Calculated properties

SrAg2PbCl6 in R-3, at 4.5 GPa by DFT (PBEsol) => static dielectric constant κ 9.9
Na2ScSbSe4 in P2/m by DFT-LDA => formation energy from the elements -1.12 eV atom⁻¹